DFT results

La<sub>2</sub>Co<sub>2</sub>BC<sub>3</sub> (space group P1); DFT (PBEsol); mixing enthalpy with respect to Cc LaCoC<sub>2</sub> and Cc LaCoB<sub>2</sub> -4.054 meV atom⁻¹